Simulation summary

Task: estimate the r²SCAN result for diffusion of the In_Cd-V_Cd complex in zinc-blende CdTe (singly negative) (remark: this method missed its lab check).
Answer: Em (3D) 1.29 eV

Q: What does HSE give for interstitial O in SrNb2O6 (P21/c) (remark: further charges may be stable)?
A: The charge-state transition level (3+/4+) referenced to the VBM is 0.32 eV, the charge-state transition level (3+/4+) under the CBM is 4.21 eV, the charge-state transition level (2+/3+) referenced to the VBM is 0.79 eV, the charge-state transition level (2+/3+) under the CBM is 3.75 eV, the charge-state transition level (0/2+) referenced to the VBM is 1.29 eV and the charge-state transition level (0/2+) under the CBM is 3.25 eV.

Q: What does r²SCAN give for the Sr3Pt4Si2(010) surface (C2/m, No. 12) (Sr3Pt4Si2-terminated, with Sr3Pt4Si2 beneath)?
A: The surface energy γ is 1.2 J m-2.

Task: estimate the r²SCAN result for the L10 CuAu(001) surface (Cu-terminated, with Au beneath).
Answer: WF 4.3 eV

Q: What does r2SCAN with HSE06 band edges give for V_F in Ag2TiF6 (P42/mnm, No. 136) (4f site at (0.25, 0.25, 0))?
A: The N_unpaired (q = +1) is 0.00, the N_unpaired (q = 0) is 1 and the N_unpaired (q = -1) is 0.00.

Q: What does HSE give for Mg_La in La3CuSnSe7 (P63, No. 173) (remark: further charges may be stable)?
A: The charge-state transition level (0/1+) referenced to the VBM is 0.09 eV, the charge-state transition level (0/1+) under the CBM is 2.09 eV, the charge-state transition level (1-/0) referenced to the VBM is 0.31 eV and the charge-state transition level (1-/0) under the CBM is 1.87 eV.

Q: What does r²SCAN give for the Dy3SnC(100) surface (Pm-3m, No. 221) (Dy2C-terminated, with DySn beneath)?
A: The WF is 3.4 eV.

Task: estimate the RPA+ on r2SCAN's orbitals result for Br interstitial migration in zinc-blende BN (singly negative) (remark: this method missed its lab check).
Answer: Em (3D) 4.03 eV

Q: What does r²SCAN give for the (110) surface of TiTaN2 (P4/mmm) (ending in TiTaN2 over TiTaN2)?
A: The surface energy γ is 1.3 J m-2.

Task: estimate the r²SCAN result for the Cd–Pb antisite pair in Li2CdPb (Fm-3m, No. 225) (charge: 0).
Answer: total energy change on exchanging the positions of two nearby atoms 0.26 eV

Task: estimate the r2SCAN with HSE06 band edges result for V_Sb in alpha-NaSbS2 (growth conditions giving the lowest defect formation energy) (remark: further charges may be stable).
Answer: formation energy with the Fermi level at midgap -0.18 eV

Q: What does HSE give for the V_Hf-Si_Hf complex in hafnon (HfSiO4) (remark: the host may rearrange around Si_Hf–v_Hf(+3); another spin is within 0.1 eV)?
A: The total magnetization for charge state q = +3 is 5 Bohr magnetons.